Computed values

* IrRh₂Ni₂Al₅ [#160]: DFT (PBEsol) elastic constant C33 363.7 GPa, elastic constant C44 34.03 GPa, Poisson's ratio νH in the Hill approximation 0.387
* Ta₂RuNiSn₂ [#122]: HSE12s elastic constant C33 294.3 GPa, elastic constant C44 85.96 GPa, Poisson's ratio νH in the Hill approximation 0.294, longitudinal wave velocity of the polycrystalline aggregate 5.081 km s⁻¹, transverse acoustic velocity vT in polycrystalline form 2.744 km s⁻¹, Debye temperature from elastic constants 345.5 K
* WMo₂Al [#131]: DFT (r2SCAN) elastic constant C33 496.5 GPa, elastic constant C44 115.2 GPa, Poisson's ratio νH in the Hill approximation 0.266, longitudinal wave velocity of the polycrystalline aggregate 6.256 km s⁻¹, transverse acoustic velocity vT in polycrystalline form 3.535 km s⁻¹, Debye temperature from elastic constants 472.5 K
* Ti₅ZnSb₂ [#140]: DFT (PBEsol) elastic constant C33 215.1 GPa, elastic constant C44 53.77 GPa, Poisson's ratio νH in the Hill approximation 0.271, longitudinal wave velocity of the polycrystalline aggregate 5.776 km s⁻¹, transverse acoustic velocity vT in polycrystalline form 3.236 km s⁻¹, Debye temperature from elastic constants 416.2 K
* Y₂Pt₃Al [#194]: DFT (PBEsol) elastic constant C33 279.1 GPa, elastic constant C44 45.12 GPa, Poisson's ratio νH in the Hill approximation 0.293
* Ru₄IrNi₂ [#156]: hybrid DFT (HSE06) elastic constant C33 579.9 GPa, elastic constant C44 104.1 GPa, Poisson's ratio νH in the Hill approximation 0.303
* CaIn2PbBr6 [R3]: DFT (PBEsol) elastic constant C33 19.84 GPa, elastic constant C44 7.35 GPa, Poisson's ratio νH in the Hill approximation 0.391, longitudinal wave velocity of the polycrystalline aggregate 2.461 km s⁻¹, transverse acoustic velocity vT in polycrystalline form 1.040 km s⁻¹, Debye temperature from elastic constants 106.5 K
* CaPt₂Au₄ [#139]: DFT (PBEsol) elastic constant C33 253.1 GPa, elastic constant C44 35.48 GPa, highest Γ-point phonon frequency of the simulation cell 193.7 cm-1, Poisson's ratio νH in the Hill approximation 0.373, longitudinal wave velocity of the polycrystalline aggregate 3.657 km s⁻¹, transverse acoustic velocity vT in polycrystalline form 1.645 km s⁻¹
* Ta₈Ag [#139]: DFT (PBEsol) elastic constant C33 271.0 GPa, elastic constant C44 86.85 GPa, Poisson's ratio νH in the Hill approximation 0.354, longitudinal wave velocity of the polycrystalline aggregate 4.198 km s⁻¹, transverse acoustic velocity vT in polycrystalline form 1.993 km s⁻¹, Debye temperature from elastic constants 256.7 K
* Y₅SnS₄ [#87]: DFT (PBEsol) elastic constant C33 215.4 GPa, elastic constant C44 30.14 GPa, Poisson's ratio νH in the Hill approximation 0.262, longitudinal wave velocity of the polycrystalline aggregate 5.447 km s⁻¹, transverse acoustic velocity vT in polycrystalline form 3.094 km s⁻¹, Debye temperature from elastic constants 364.9 K
* Sc₅As₄Se [#87]: DFT (PBEsol) elastic constant C33 217.7 GPa, elastic constant C44 45.18 GPa, Poisson's ratio νH in the Hill approximation 0.232, longitudinal wave velocity of the polycrystalline aggregate 5.852 km s⁻¹, transverse acoustic velocity vT in polycrystalline form 3.457 km s⁻¹, Debye temperature from elastic constants 421.7 K
* Y4ScCu5 [P4/mmm]: DFT (PBEsol) elastic constant C33 128.7 GPa, elastic constant C44 42.01 GPa, Poisson's ratio νH in the Hill approximation 0.291, longitudinal wave velocity of the polycrystalline aggregate 4.667 km s⁻¹, transverse acoustic velocity vT in polycrystalline form 2.536 km s⁻¹, Debye temperature from elastic constants 313.9 K
* SrCo2Ga2 [P4/nmm]: DFT (PBEsol) elastic constant C33 123.0 GPa, elastic constant C44 40.40 GPa, Poisson's ratio νH in the Hill approximation 0.337, longitudinal wave velocity of the polycrystalline aggregate 4.565 km s⁻¹, transverse acoustic velocity vT in polycrystalline form 2.263 km s⁻¹, Debye temperature from elastic constants 294.9 K
* Sr4MgIn3 [R-3m]: DFT (r2SCAN) elastic constant C33 69.27 GPa, elastic constant C44 16.14 GPa, Poisson's ratio νH in the Hill approximation 0.228, longitudinal wave velocity of the polycrystalline aggregate 3.486 km s⁻¹, transverse acoustic velocity vT in polycrystalline form 2.068 km s⁻¹, Debye temperature from elastic constants 210.6 K
* LaRu₂NiGa₄ [#166]: DFT (PBEsol) elastic constant C33 159.2 GPa, elastic constant C44 58.50 GPa, Poisson's ratio νH in the Hill approximation 0.314, longitudinal wave velocity of the polycrystalline aggregate 4.799 km s⁻¹, transverse acoustic velocity vT in polycrystalline form 2.499 km s⁻¹, Debye temperature from elastic constants 326.6 K
* Mg₂ScCu [#99]: hybrid DFT (HSE06) elastic constant C33 67.00 GPa, elastic constant C44 47.84 GPa, Poisson's ratio νH in the Hill approximation 0.235